Relaxed structures from a DFT study of Mg at the coincidence interface of Cu(111) with Ta-terminated rock-salt TaN(111)

They can include metastable forms and reference structures, such as a clean host or a free molecule. Learned potentials proposed many of the starting structures, and made any amorphous part.

A slab (Cu90MgN27Ta36), relaxed in r2SCAN with the first 31 atoms held:
154
Lattice="8.849 2.1896 0 -6.3207 6.5687 0 0 0 35.55" pbc="T T F"
N 3.069 7.155 13.028
N 7.215 2.768 13.059
N 2.068 4.055 13.083
N 5.17 4.877 13.058
N -0.067 6.263 13.091
N 1.239 1.227 13.166
N 4.241 1.917 13.184
N -0.879 3.367 13.219
N -2.952 5.534 13.167
Ta 1.726 5.855 14.301
Ta -3.363 7.284 14.332
Ta 0.859 2.966 14.448
Ta 3.802 3.659 14.387
Ta -1.238 5.134 14.439
Ta 4.595 6.515 14.43
Ta -0.328 8.025 14.405
Ta 2.549 8.716 14.428
Ta 6.714 4.328 14.551
Cu 2.815 2.217 16.544
Cu 1.881 4.418 16.527
Cu 0.386 6.465 16.525
Cu 2.893 6.743 16.546
Cu 5.226 2.514 16.648
Cu 4.375 4.782 16.629
Cu -4.516 6.466 16.57
Cu -1.986 6.762 16.557
Cu 0.352 1.827 16.685
Cu 7.64 2.165 16.657
Cu -0.539 4.129 16.67
Cu -2.955 4.54 16.66
Cu -2.065 2.259 17.023
Ta -1.969 2.311 6.514
Ta 0.165 0.097 6.559
Ta 3.1 0.858 6.596
Ta 5.986 1.536 6.605
Ta 0.991 3.025 6.596
Ta 3.89 3.723 6.606
Ta -4.096 4.519 6.56
Ta -1.139 5.235 6.597
Ta 1.828 5.96 6.769
N -0.328 1.807 7.836
N 5.637 3.298 7.777
N -2.408 3.969 7.843
N 0.342 4.533 7.946
N 3.697 5.447 7.869
N -4.486 6.206 7.854
N 1.387 7.846 7.856
N 2.626 2.467 7.966
N -1.629 6.892 7.967
Ta 2.21 4.317 8.974
Ta 0.205 6.408 8.977
Ta 3.054 7.142 9.145
Ta 1.235 1.204 9.242
Ta 4.444 2.147 9.246
Ta 7.24 2.853 9.246
Ta 5.262 4.91 9.247
Ta -0.883 3.351 9.286
Ta -2.945 5.56 9.253
N 3.084 0.851 10.245
N 1.028 3.056 10.319
N -1.098 5.266 10.317
N 3.734 3.795 10.462
N 1.743 5.876 10.496
N -0.266 7.945 10.476
N 4.606 6.54 10.616
N 2.517 8.711 10.626
N 6.736 4.345 10.798
Ta 5.392 3.071 11.745
Ta -4.46 6.226 11.729
Ta -0.267 1.836 11.767
Ta 2.562 2.368 11.754
Ta -2.371 4.015 11.764
Ta 0.362 4.545 11.761
Ta -1.739 6.815 11.754
Ta 3.385 5.315 11.922
Ta 1.241 7.537 11.933
Cu 1.717 5.879 18.648
Cu 1.74 1.474 18.73
Cu 4.213 1.509 18.718
Cu 3.029 3.71 18.653
Cu -0.813 5.838 18.664
Cu -3.314 5.916 18.728
Cu 4.267 5.98 18.723
Cu 0.358 8.039 18.738
Cu 2.94 8.105 18.663
Cu 0.534 3.626 18.755
Cu -0.809 1.458 18.881
Cu -2.034 3.731 18.881
Cu 5.467 3.715 18.86
Cu 2.98 5.153 20.748
Cu 0.478 0.766 20.834
Cu 2.985 0.773 20.818
Cu 4.225 2.948 20.824
Cu 1.741 2.957 20.807
Cu -4.607 5.172 20.788
Cu -2.072 5.178 20.838
Cu 0.456 5.154 20.765
Cu -0.822 7.328 20.796
Cu 1.718 7.342 20.754
Cu 6.76 2.949 20.855
Cu -0.789 2.965 20.866
Cu 5.498 5.17 20.853
Cu 2.98 6.603 22.838
Cu -2.079 2.233 22.904
Cu 0.46 2.225 22.898
Cu 2.974 2.22 22.895
Cu 5.502 2.224 22.885
Cu 8.037 2.226 22.866
Cu -3.342 4.426 22.884
Cu -0.808 4.428 22.89
Cu 1.714 4.421 22.854
Cu 4.231 4.408 22.864
Cu -4.598 6.602 22.886
Cu -2.066 6.618 22.883
Cu 0.461 6.61 22.852
Cu 0.452 3.692 24.946
Cu 2.97 3.682 24.94
Cu 5.502 3.687 24.946
Cu -3.317 5.894 24.934
Cu -0.797 5.888 24.942
Cu 1.726 5.884 24.935
Cu 4.241 5.857 24.914
Cu 0.446 8.072 24.935
Cu 2.959 8.075 24.916
Cu -0.821 1.505 24.951
Cu 1.712 1.486 24.968
Cu 4.245 1.507 24.955
Cu -2.085 3.703 24.964
Cu 0.424 0.8 27.021
Cu 2.99 0.811 27.028
Cu 6.771 2.943 27.005
Cu -0.814 2.966 27.012
Cu 1.702 2.952 27.014
Cu 4.246 2.97 27.009
Cu 0.459 5.143 27.006
Cu 2.955 5.108 27.01
Cu 5.537 5.114 27.017
Cu -2.032 5.152 27.023
Cu -0.828 7.34 27.007
Cu 1.667 7.324 27.009
Mg -4.608 5.144 27.066
Cu 5.504 2.228 29.049
Cu 8.047 2.211 29.049
Cu 4.245 4.436 29.05
Cu -2.066 2.212 29.058
Cu 0.448 2.232 29.068
Cu 2.982 2.245 29.064
Cu -0.806 4.411 29.066
Cu 1.706 4.412 29.063
Cu -2.096 6.601 29.056
Cu 0.431 6.601 29.056
Cu -3.316 4.4 29.156
Cu -4.607 6.633 29.159
Cu 2.95 6.59 29.154

A slab (Cu91MgN27Ta36), relaxed in r2SCAN with the first 31 atoms held:
155
Lattice="8.849 2.1896 0 -6.3207 6.5687 0 0 0 35.55" pbc="T T F"
N 3.069 7.155 13.028
N 7.215 2.768 13.059
N 2.068 4.055 13.083
N 5.17 4.877 13.058
N -0.067 6.263 13.091
N 1.239 1.227 13.166
N 4.241 1.917 13.184
N -0.879 3.367 13.219
N -2.952 5.534 13.167
Ta 1.726 5.855 14.301
Ta -3.363 7.284 14.332
Ta 0.859 2.966 14.448
Ta 3.802 3.659 14.387
Ta -1.238 5.134 14.439
Ta 4.595 6.515 14.43
Ta -0.328 8.025 14.405
Ta 2.549 8.716 14.428
Ta 6.714 4.328 14.551
Cu 2.815 2.217 16.544
Cu 1.881 4.418 16.527
Cu 0.386 6.465 16.525
Cu 2.893 6.743 16.546
Cu 5.226 2.514 16.648
Cu 4.375 4.782 16.629
Cu -4.516 6.466 16.57
Cu -1.986 6.762 16.557
Cu 0.352 1.827 16.685
Cu 7.64 2.165 16.657
Cu -0.539 4.129 16.67
Cu -2.955 4.54 16.66
Cu -2.065 2.259 17.023
Mg 7.076 2.674 4.33
Ta 0.233 0.129 6.506
Ta -1.941 2.385 6.53
Ta -4.057 4.549 6.507
Ta 3.116 0.875 6.587
Ta 1.019 3.058 6.584
Ta 3.919 3.755 6.57
Ta -1.105 5.25 6.61
Ta 5.996 1.527 6.692
Ta 1.883 6.008 6.723
N -0.296 1.806 7.829
N 5.652 3.347 7.753
N 3.699 5.489 7.813
N 1.472 7.846 7.834
N -2.409 4.014 7.861
N -4.466 6.21 7.855
N 2.631 2.499 7.964
N 0.367 4.54 7.99
N -1.648 6.861 7.989
Ta 2.25 4.343 8.992
Ta 0.225 6.436 8.996
Ta 1.243 1.207 9.244
Ta 4.462 2.153 9.228
Ta 7.242 2.834 9.215
Ta 5.231 4.918 9.236
Ta 3.067 7.135 9.178
Ta -0.874 3.351 9.28
Ta -2.944 5.572 9.281
N 3.093 0.875 10.25
N 1.034 3.061 10.315
N -1.086 5.263 10.319
N 3.738 3.783 10.479
N 1.74 5.875 10.523
N -0.267 7.947 10.491
N 4.615 6.526 10.646
N 2.506 8.724 10.633
N 6.731 4.337 10.77
Ta 5.4 3.076 11.746
Ta -4.464 6.22 11.719
Ta -0.27 1.845 11.769
Ta 2.551 2.359 11.761
Ta -2.37 4.009 11.765
Ta 0.362 4.539 11.764
Ta -1.743 6.811 11.755
Ta 3.382 5.317 11.932
Ta 1.244 7.535 11.941
Cu 1.718 5.876 18.647
Cu 1.741 1.47 18.728
Cu 4.215 1.507 18.72
Cu 3.031 3.707 18.651
Cu -0.813 5.835 18.662
Cu -3.314 5.913 18.729
Cu 4.269 5.976 18.725
Cu 0.359 8.034 18.739
Cu 2.941 8.101 18.664
Cu 0.536 3.621 18.751
Cu -0.809 1.453 18.879
Cu -2.033 3.729 18.881
Cu 5.47 3.711 18.862
Cu 2.982 5.148 20.748
Cu 0.478 0.759 20.833
Cu 2.985 0.769 20.818
Cu 4.228 2.947 20.827
Cu 1.743 2.951 20.801
Cu 0.456 5.149 20.76
Cu -4.606 5.167 20.79
Cu -2.073 5.175 20.839
Cu -0.825 7.323 20.797
Cu 1.718 7.335 20.755
Cu 6.764 2.94 20.858
Cu -0.788 2.96 20.861
Cu 5.501 5.165 20.853
Cu 1.716 4.416 22.845
Cu 0.456 6.604 22.846
Cu 2.981 6.598 22.84
Cu -2.075 2.223 22.899
Cu 0.461 2.22 22.889
Cu 2.977 2.22 22.89
Cu 5.502 2.219 22.886
Cu 8.045 2.213 22.875
Cu -3.341 4.42 22.886
Cu -0.807 4.423 22.881
Cu 4.235 4.412 22.874
Cu -4.598 6.597 22.887
Cu -2.075 6.61 22.893
Cu -0.812 1.49 24.945
Cu -2.076 3.688 24.946
Cu 0.453 3.686 24.934
Cu 2.973 3.687 24.935
Cu 5.502 3.686 24.944
Cu -0.809 5.879 24.937
Cu 1.715 5.875 24.917
Cu 4.241 5.875 24.932
Cu 0.451 8.063 24.933
Cu 2.981 8.056 24.935
Cu 1.715 1.492 24.951
Cu 4.242 1.498 24.953
Cu -3.339 5.875 24.952
Cu 0.449 0.754 27
Cu 2.977 0.758 27.007
Cu -0.814 2.947 26.996
Cu 1.711 2.948 26.998
Cu 6.767 2.948 26.996
Cu 4.237 2.951 27
Cu -4.608 5.136 26.999
Cu -2.075 5.14 27.001
Cu 0.451 5.139 26.99
Cu 2.974 5.139 26.99
Cu 5.504 5.14 26.996
Cu -0.814 7.329 26.999
Cu 1.712 7.326 26.99
Cu -2.08 2.217 29.037
Cu 0.448 2.215 29.039
Cu 2.975 2.216 29.044
Cu 5.504 2.218 29.039
Cu 8.032 2.215 29.037
Cu -3.343 4.407 29.04
Cu -0.813 4.406 29.038
Cu 1.712 4.406 29.035
Cu 4.24 4.407 29.038
Cu -4.608 6.594 29.044
Cu -2.078 6.596 29.043
Cu 0.45 6.595 29.036
Cu 2.976 6.595 29.035
